Calculated properties

CaMgPO3N [#62]
functional: r2SCAN meta-GGA
E_f: -2.51 eV per atom

Fe3Pt [#223]
functional: r2SCAN meta-GGA
E_f: -0.21 eV per atom

La3InSe6 [#36]
functional: r²SCAN+rVV10
E_f: -1.93 eV per atom

Y3IrSn2 [#62]
functional: r2SCAN meta-GGA
E_f: -0.90 eV per atom

ferroelectric KH2PO4
functional: r2SCAN meta-GGA
E_f: -1.96 eV per atom
measured: KH2PO4 (I-42d): formation enthalpy = -1568.3 kJ/mol (298 K)

Co2TaN3 [#36]
functional: r2SCAN meta-GGA
E_f: -0.40 eV per atom

CaGe2O5 [#61]
functional: r2SCAN meta-GGA
E_f: -2.20 eV per atom

ordered Mg0.5Zn0.5As [#29]
functional: r2SCAN meta-GGA
E_f: -0.39 eV per atom

La2(CN2)3 [#12]
functional: r2SCAN meta-GGA
E_f: -0.93 eV per atom
measured: La2(CN2)3 (phase not stated): formation enthalpy = -229 kcal/mol, or -0.903 eV/atom (298 K)

Sr2Ag5Sn3 [#72]
functional: r2SCAN meta-GGA
E_f: -0.32 eV per atom

Zr5In7Ga5Sn3 [#22]
functional: r2SCAN meta-GGA
E_f: -0.38 eV per atom

ZrTa2SnC2 [#164]
functional: r2SCAN meta-GGA
E_f: -0.65 eV per atom

Sc3GaAs4 [#215]
functional: r2SCAN meta-GGA
E_f: -0.86 eV per atom

LiCa6Nb16O32 [#3]
functional: r2SCAN meta-GGA
E_f: -2.82 eV per atom

La2YMgO5Cl [#14]
functional: r²SCAN+rVV10
E_f: -3.53 eV per atom

MgCrO4 [#12]
functional: r2SCAN meta-GGA
E_f: -2.26 eV per atom
measured: MgCrO4 (phase not stated): formation enthalpy = -321.1 kcal/mol, or -2.321 eV/atom (298 K)

Li2ZrN2 [P-3m1]
functional: r2SCAN meta-GGA
E_f: -1.31 eV per atom

SiH [#164]
functional: r²SCAN+rVV10
E_f: 0.05 eV per atom

HgMnTeO6 [P321]
functional: r²SCAN+U
E_f: -1.19 eV per atom

SrY2Rh9 [#166]
functional: r2SCAN meta-GGA
E_f: -0.47 eV per atom

La2Zr4Ti2N9 [C2/m]
functional: DFT (PBEsol)
E_f: -1.66 eV per atom

CsZr14Ga4Si8Bi2 [#71]
functional: r2SCAN meta-GGA
E_f: -0.85 eV per atom

NaSi2N3 [#44]
functional: r²SCAN+rVV10
E_f: -1.17 eV per atom

L10 FeNi [P4/mmm]
functional: r2SCAN meta-GGA
E_f: -0.10 eV per atom